Simulation summary

## Cu3STe3V (space group R3m)
r²SCAN results
remark: signs depend on the cell's orientation
e15: 0.12 C/m²
e22: 0.06 C/m²
e31: 0.06 C/m²
e33: -0.21 C/m²

## Cu8Fe2O21P4 (space group C2)
r²SCAN+U and HSE06 results
remark: signs depend on the cell's orientation
e14: -0.15 C/m²
e16: -0.06 C/m²
e21: -0.08 C/m²
e22: -0.15 C/m²
e23: -0.01 C/m²
e25: -0.07 C/m²

## F3OPd2 (space group Pm)
PBEsol+U results
remark: signs depend on the cell's orientation
e31: -0.10 C/m²
e32: 0.00 C/m²
e33: 0.02 C/m²
e35: 0.14 C/m²

## CaFNSr (space group R3m)
r²SCAN results
remark: signs depend on the cell's orientation
e15: 0.17 C/m²
e22: 0.41 C/m²
e31: 0.09 C/m²
e33: -0.10 C/m²

## In4SSe3 (space group P6_3mc)
r²SCAN+rVV10 and r²SCAN results
remark: signs depend on the cell's orientation
e15: -0.01 C/m²
e31: 0.00 C/m²
e33: -0.01 C/m²

## Ga2AlAsSe3 (space group Cm)
r²SCAN+rVV10 and r²SCAN results
remark: signs depend on the cell's orientation
e11: 0.15 C/m²
e12: 0.09 C/m²
e13: -0.02 C/m²
e15: 0.10 C/m²
e24: 0.14 C/m²
e26: 0.11 C/m²

## GdGeKS4 (space group P2_1)
r²SCAN+rVV10 and HSE06 results
remark: signs depend on the cell's orientation
e14: -0.01 C/m²
e16: -0.06 C/m²
e21: 0.13 C/m²
e22: 0.33 C/m²
e23: -0.12 C/m²
e25: 0.00 C/m²

## Al2Se3 (space group Cc)
r²SCAN results
remark: signs depend on the cell's orientation
e31: -0.05 C/m²
e32: -0.12 C/m²
e33: -0.08 C/m²
e35: -0.08 C/m²

## InLiMo3O8 (space group P3m1)
r²SCAN+U results
remark: signs depend on the cell's orientation
e15: -0.50 C/m²
e22: 0.17 C/m²
e31: -0.34 C/m²
e33: -0.09 C/m²

## AgTaP2O6(P2O7) (space group P212121)
r²SCAN results
remark: signs depend on the cell's orientation
e14: -0.10 C/m²
e25: -0.04 C/m²
e36: -0.13 C/m²

## Co3V2O8 (space group Cmc21)
r²SCAN+U and HSE06 results
remark: signs depend on the cell's orientation
e15: 0.01 C/m²
e24: 0.07 C/m²
e31: -0.02 C/m²
e32: -0.01 C/m²
e33: -0.08 C/m²

## LiC5H3O2N4·2H2O (space group P1)
r²SCAN+rVV10 and r²SCAN results
remark: signs depend on the cell's orientation
e11: -0.09 C/m²
e12: -0.24 C/m²
e13: -0.02 C/m²
e14: 0.04 C/m²
e15: 0.03 C/m²
e16: 0.10 C/m²

## O6TaV2 (space group P1)
r²SCAN+U and HSE06 results
remark: signs depend on the cell's orientation
e11: -2.55 C/m²
e12: -0.63 C/m²
e13: -0.42 C/m²
e14: -0.30 C/m²
e15: -0.27 C/m²
e16: -0.12 C/m²

## Al2GaO12P3 (space group C2)
r²SCAN results
remark: signs depend on the cell's orientation
e14: 0.10 C/m²
e16: 0.21 C/m²
e21: 0.18 C/m²
e22: -0.15 C/m²
e23: -0.03 C/m²
e25: -0.02 C/m²

## AsRuSb (space group Pmn2_1)
r²SCAN results
remark: signs depend on the cell's orientation
e15: 0.04 C/m²
e24: 0.06 C/m²
e31: -0.08 C/m²
e32: -0.09 C/m²
e33: 0.12 C/m²

## AlLa3Te6 (space group Cmc2_1)
r²SCAN+rVV10 and r²SCAN results
remark: signs depend on the cell's orientation
e15: 0.02 C/m²
e24: -0.03 C/m²
e31: -0.05 C/m²
e32: -0.09 C/m²
e33: -0.01 C/m²

## KPrS4Si (space group P2_1)
r²SCAN+rVV10 and r²SCAN results
remark: signs depend on the cell's orientation
e34: -0.05 C/m²
e36: 0.04 C/m²

## CaFe2Ti2(PO4)6 (space group R3)
r²SCAN+U and HSE06 results
remark: signs depend on the cell's orientation
e11: 0.07 C/m²
e14: -0.48 C/m²
e15: 0.14 C/m²
e22: -0.16 C/m²
e31: -0.19 C/m²
e33: -0.05 C/m²

## BaSc2F8 (space group C2)
r²SCAN results
remark: signs depend on the cell's orientation
e34: -0.18 C/m²
e36: -0.24 C/m²

## As2MgSr2 (space group Cmc2_1)
r²SCAN+rVV10 and r²SCAN results
remark: signs depend on the cell's orientation
e15: -0.02 C/m²
e24: -0.31 C/m²
e31: 0.08 C/m²
e32: -0.38 C/m²
e33: 0.43 C/m²

## BLaS3 (space group Pna2_1)
r²SCAN results
remark: signs depend on the cell's orientation
e15: -0.33 C/m²
e24: -0.11 C/m²
e31: -0.21 C/m²
e32: -0.16 C/m²
e33: 0.06 C/m²

## CCs3O8V (space group Cm)
r²SCAN results
remark: signs depend on the cell's orientation
e31: 0.09 C/m²
e32: -0.08 C/m²
e33: 0.09 C/m²
e35: 0.05 C/m²

## BaCCoF2O3 (space group P6_3)
r²SCAN+U and HSE06 results
remark: signs depend on the cell's orientation
e14: -0.02 C/m²
e15: 0.00 C/m²
e31: -0.13 C/m²
e33: -0.30 C/m²

## Ca4OCl6 (space group P63mc)
r²SCAN results
remark: signs depend on the cell's orientation
e15: 0.05 C/m²
e31: 0.03 C/m²
e33: -0.14 C/m²

## FeMn2O6W (space group P1)
r²SCAN+U and HSE06 results
remark: signs depend on the cell's orientation
e11: -0.22 C/m²
e12: 0.58 C/m²
e13: -0.02 C/m²
e14: 0.63 C/m²
e15: -0.50 C/m²
e16: 0.35 C/m²

## metanatrolite (Al2Na2O10Si3) (space group C2)
r²SCAN results
remark: signs depend on the cell's orientation
e14: 0.13 C/m²
e16: -0.20 C/m²
e21: -0.24 C/m²
e22: 0.00 C/m²
e23: 0.12 C/m²
e25: -0.10 C/m²

## AsIn3Se3 (space group Pmn2_1)
r²SCAN+rVV10 and r²SCAN results
remark: signs depend on the cell's orientation
e15: 0.09 C/m²
e24: 0.29 C/m²
e31: -0.05 C/m²
e32: 0.14 C/m²
e33: 0.03 C/m²

## Ag2B2SeS3 (space group C2)
r²SCAN results
remark: signs depend on the cell's orientation
e14: -0.13 C/m²
e16: -0.17 C/m²
e21: -0.32 C/m²
e22: -0.01 C/m²
e23: 0.27 C/m²
e25: 0.05 C/m²

## AlInSe4Zn (space group I-4)
r²SCAN+rVV10 and r²SCAN results
remark: signs depend on the cell's orientation
e14: 0.19 C/m²
e15: 0.04 C/m²
e31: 0.02 C/m²
e36: 0.19 C/m²

## tugtupite (AlBeClNa4O12Si4)
r²SCAN results
remark: signs depend on the cell's orientation
e14: 0.18 C/m²
e15: -0.06 C/m²
e31: -0.12 C/m²
e36: 0.17 C/m²

## NNaSn (space group P6_3mc)
r²SCAN+rVV10 and r²SCAN results
remark: signs depend on the cell's orientation
e15: 0.44 C/m²
e31: 0.08 C/m²
e33: 0.31 C/m²

## ferroelectric RbH2PO4 (space group Fdd2)
r²SCAN results
remark: signs depend on the cell's orientation
e15: 0.00 C/m²
e24: 0.01 C/m²
e31: 0.10 C/m²
e32: 0.08 C/m²
e33: -0.05 C/m²